DFT results

monoclinic Cl<sub>6</sub>CsFr<sub>2</sub>I<sub>3</sub> (space group C2/m, monoclinic) by PBEsol => static relative permittivity 8.5